Simulation summary

crystal & space group & case & method & remark & sum of Hf atomic spin populations [electrons] & sum of O atomic spin populations [electrons] & sum of Y atomic spin populations [electrons] \\
\hline
monoclinic HfO$_{2}$ & P2$_{1}$/c, no. 14 & hafnium-site yttrium complexed with hafnium-site yttrium, q = -1, S = 1/2, approximately C1 symmetry & DD-PBE0 on HSE06 geometries & a lower, rearranged state exists & -0.02 & 1.03 & -0.01 \\